Simulation summary

tetragonal PtNi₂Cu₃Al₆ (P4mm, tetragonal), Ag dopant on a Ni site (site 1 of 2), 1 in 8 by DFT (PBEsol) -> electronic density of states near the Fermi level (within about 0.4 eV) 0.250 states/eV per atom
Ba7SrIr2S12 (R32) by r2SCAN meta-GGA -> R(589 nm) 20.41 %, refractive index at 589 nm 2.644, extinction coefficient k at 589 nm 0.090, refractive index at 193 nm 2.066, extinction coefficient k at 193 nm 1.544
Hf2ZrMo3N6 (P-62m), (10-10) surface, 13.2 Å film by N12 -> calculated E_gap 0.00 eV
hexagonal YOs₃B₂ (P6/mmm, hexagonal), neutral Y monovacancy, 36-atom cell by r2SCAN+SOC -> electronic density of states near the Fermi level (within about 0.4 eV) 0.626 states/eV per atom
rhombohedral Hg₃ZnSe₂Te₂ (112̄0) surface (R3m, rhombohedral), 6.6 Å film by GAM -> ionisation energy 5.11 eV
orthorhombic GaTaO₄ (010) surface (Pbcn, orthorhombic), 5.8 Å film by HISS -> ionisation energy 9.37 eV
MgMn2F6 (R-3), (0001) surface, 5.1 Å film by MACE-MPA-0 (machine-learned potential) -> surface energy per unit area 0.10 J/m2
rhombohedral Y₈SiBi₃Te₄ (R3̄m, rhombohedral), neutral Te monovacancy (site 2 of 2), 32-atom cell by MS-PBEl -> electronic density of states near the Fermi level (within about 0.4 eV) 0.378 states/eV per atom
monoclinic SnGeS₂Se₂ (Cm, monoclinic), 2D sheet, 2 layers by TM (remark: doubtful) -> ionisation energy 5.72 eV
hexagonal Pd₃Au₂In₃ (P6₃/mcm, hexagonal), Hg dopant on an Au site, 1 in 8 by GAM -> electronic density of states near the Fermi level (within about 0.4 eV) 0.417 states/eV per atom
rhombohedral LaZnPS (112̄0) surface (R3̄m, rhombohedral), 6.5 Å film by HSE06 hybrid DFT -> calculated E_gap 1.92 eV
orthorhombic Hf₂Au₈Zn (001) surface (Immm, orthorhombic), 19.0 Å film by mBEEF -> electronic density of states near the Fermi level (within about 0.2 eV) 0.364 states/eV per atom
antifluorite Mg₂Ge, Rh dopant on a Mg site, 6.25% Rh by r2SCAN meta-GGA (remark: doubtful) -> net magnetic moment of the simulation cell (spin only) 0.185 Bohr magnetons, maximum site-projected spin moment 0.086 Bohr magnetons
tetragonal BaGd₂PdO₅ (101) surface (P4/mbm, tetragonal), 4.4 Å film by DFT (PBEsol) -> maximum site-projected spin moment 6.835 Bohr magnetons
monoclinic TaMo₂S₆ (Cm, monoclinic) by r2SCAN+D3(BJ)-ATM -> volume 18.4 Å³ per atom
Ba2Si (P31m), Ga substituting for Si (3-fold site), 1 in 9 by HSE06 hybrid DFT -> net magnetic moment of the simulation cell (spin only) 1 Bohr magnetons, maximum site-projected spin moment 0.356 Bohr magnetons
orthorhombic In₂AlP₃ (C222₁, orthorhombic), neutral In on the Al site, 24-atom cell, from the pure elements by DFT-LDA (remark: doubtful: it includes the strain energy of another functional's geometry) -> formation enthalpy 0.70 eV
Pt3GeBi5, (10-10) film, about 11 Å thick (on the ordered crystal's own axes), with Sn for the outermost Bi by HSE06 hybrid DFT -> electron work function 4.21 eV
Ti₃In₂, (101̄1) thin film, about 8 Å thick ({411} on the underlying cubic axes), with Cd for the outermost In by DFT (PBEsol) -> net magnetic moment μ 0.43 Bohr magnetons per atom
orthorhombic Nb₃Te₂ (Fmmm, orthorhombic) by r2SCAN+D3(BJ) -> volume 22.2 Å³ per atom
HfTaS2Se2 (P3m1), Te substituting for S (next to 3 Hf), 1 in 8 by r2SCAN meta-GGA (remark: doubtful: it includes the strain energy of another functional's geometry) -> substitutional energy 1.56 eV
CdI2-type SnSe₂, Au dopant on a Sn site, 1 in 9 by r2SCAN+rVV10 (remark: doubtful: the cells may differ in a second way, such as a distortion that only some of them made, so their differences needn't come from the stated change) -> cell length c 5.923 Å, relative change in mean atomic volume -2.793 %
trigonal HfSnS₄ (P3m1, trigonal), Nb dopant on a Hf site (site 1 of 2), 1 in 6 by rVV10 -> substitutional energy 2.24 eV
orthorhombic BaCrO₄ (Cmcm, orthorhombic) by DFT (PBEsol) -> elastic Debye temperature θ_D 252.4 K